First-principles data

DFT-HSE06 predicts that P_In near the Al₂O₃/In-terminated InP(001) interface (8.6 Å into the InP from interface 2, the lower cation-terminated (001) face of InP against Al2O3, at a site bonded to 4 P) (remark: one site in one model; this method missed its lab check) has an isotropic P-31 hyperfine coupling of the atom with the most spin (charge state +1) of 792.2 MHz.